Simulation summary

Within ωB97M-V//ωB97X-D3(BJ), the dissociation of FeI2(CO)4⁻ into FeI(CO)4 and I⁻ in the gas phase (remark: not checked against measurements) is found to have an energy change on dissociation at 0 K of 1.18 eV.
Within ωB97M-V//ωB97X-D3(BJ), the gas-phase dissociation RuCl2Br⁻ → RuCl2⁻ + Br (remark: not checked against measurements) is found to have an energy change on dissociation at 0 K of 2.85 eV.
the dissociation of Au(CO)⁺ into Au⁺ and CO in the gas phase was studied in ωB97M-V//ωB97X-D3(BJ) (remark: not checked against measurements; unsure, as CCSD(T) disagrees), where its energy change on dissociation at 0 K equals 2.02 eV.
Within ωB97M-V//ωB97X-D3(BJ), the gas-phase dissociation Zr(vinyl)4⁻ → Zr(vinyl)3 + C2H3⁻ (remark: not checked against measurements) is found to have an energy change on dissociation at 0 K of 3.06 eV.